Simulation summary

* BaLa7Sb6 (space group P21, no. 4): r2SCAN+rVV10 formation enthalpy -1.32 eV atom⁻¹
* Ru4Zn2SnGe (space group P4/mmm): r2SCAN+rVV10 formation enthalpy -0.12 eV atom⁻¹